Calculated properties

According to HSE, MgCa2S3 in Immm has a theoretical band gap of 3.66 eV. According to MACE-MPA-0 (machine-learned potential), W4Pt5Cu in P4/mmm has a lowest optical phonon at the zone centre (negative if imaginary) of 39.19 cm⁻¹.